Simulation summary

| crystal | system | theory | remark | zinc-67 quadrupolar coupling C_Q [MHz] |
|---|---|---|---|---|
| low-density amorphous InGaZnO₄ (5.24 g/cm³) | Zn atom (bonded to 5 O; 3.76 Å from the defect) at an O vacancy (charge 0; the missing O was bonded to 2 In and 1 Zn; nearest metals In at 1.6 Å, In at 1.7 Å, Zn at 2.2 Å, Ga at 3.2 Å and Zn at 3.3 Å) | HSE06 on r²SCAN geometries | such values missed their lab check; a learned potential made the glass | -31.0 |